Simulation summary

gaseous Al(CH3)I2, 10 Pa in N2 diluent (100 Pa); unimolecular rate theory on CCSD(T)//PBE0-D3(BJ) (remark: the same calculation in ωB97M-V missed its lab check on main-group rates); log10 of the upper limit to the total single-step unimolecular decomposition rate in s⁻¹ at 100 °C -28.8
gaseous PtF6, 10 Pa in 100 Pa of N2; unimolecular rate theory on CCSD(T)//PBE0-D3(BJ) (remark: the same calculation in ωB97M-V missed its lab check on main-group rates; spin-orbit coupling is treated only roughly); log10 of the upper limit to the total single-step unimolecular decomposition rate in s⁻¹ at 100 °C -7.7; log10 of the upper limit to the total single-step unimolecular decomposition rate in s⁻¹ at 200 °C -3.0; log10 of the upper limit to the total single-step unimolecular decomposition rate in s⁻¹ at 300 °C -0.2; log10 of the upper limit to the total single-step unimolecular decomposition rate in s⁻¹ at 400 °C 1.7; conservative (lower-bound) decomposition temperature, total one-step unimolecular rate of 0.01 s⁻¹ 230 °C